Formula; System; Functional; Remark; Barrier height ΔE‡ relative to the infinitely separated molecule and glass [eV]; ETS − E(lowest state of the molecule beside the bond) [eV]
amorphous SiO2 structure of typical density obtained via bond-switching moves; reaction Si-O + HCl → Si-Cl + H-O of one molecule with one Si-O bond, site selected as typical, Si–O distance 1.62 Å, first shell of 4 O for the attacked Si and 2 Si for the leaving O, Si–O–Si = 127°; r²SCAN+rVV10; "barely checked against measurements; the glass is a bond-switching model; probably about 0.2 eV too low, to judge by coupled cluster on molecules; the highest of 2 saddles"; 1.91; 2.24